## Ba2GaHP4O14 (space group P-1), holes
r²SCAN + spin-orbit coupling results
300 K Seebeck coefficient when doped to 1e+18 carriers per cubic centimeter: 714 uV/K
300 K Seebeck coefficient when doped to 1e+19 carriers per cubic centimeter: 516 uV/K
300 K Seebeck coefficient when doped to 1e+20 carriers per cubic centimeter: 318 uV/K
300 K Seebeck coefficient when doped to 1e+21 carriers per cubic centimeter: 128 uV/K

## BaMnGaF7 (space group C2/c), calculated at 300 K
r²SCAN+U results
phonon frequency below which 50% of the heat is carried: 39 1/cm
phonon frequency below which 90% of the heat is carried: 274 1/cm

## MnC6N2H4Br2 (space group P2_1)
r²SCAN+rVV10 and HSE06 results
C44: 17.0 GPa
C55: 3.0 GPa
C66: 3.8 GPa
C15: 0.2 GPa
C25: -0.4 GPa
C35: -0.9 GPa

## Ca5P3F (space group P6_3/mcm), positive charge carriers (holes)
HSE06 + spin-orbit coupling results
maximum power factor per unit relaxation time (PF/τ) at 300 K: 2.2 ×10¹⁰ W/(m K² s)
maximum power factor per unit relaxation time (PF/τ) at 600 K: 5.8 ×10¹⁰ W/(m K² s)
maximum power factor per unit relaxation time (PF/τ) at 900 K: 10 ×10¹⁰ W/(m K² s)